Simulation summary

Cs6OSe2 (space group P-3m1, #164), constrained to the Rb6OSe2 lattice by r2SCAN0 => computed band gap 4.23 eV
TiTaMo4 (space group Cmmm, #65) by DFT-HSE06 => computed band gap 0.00 eV
WN (space group I41md) by HISS+SOC => computed band gap 0.00 eV
Mo2Co3Si Laves phase, constrained to the Mn2Co3Si lattice by HSE12s => computed band gap 0.00 eV
Ni5In (space group Cmmm, #65), ferromagnetic (100) planes stacked antiferromagnetically by r2SCAN-L => computed band gap 0.00 eV
NiCu6Al7 (space group P2/m, #10) by DFT-r2SCAN => computed band gap 0.00 eV
RbKMg2BiSb (space group Amm2, #38) by PBEsol+D3(BJ) => computed band gap 0.80 eV
TiGaF6 (space group R-3, #148) by DFT (LDA) => computed band gap 0.00 eV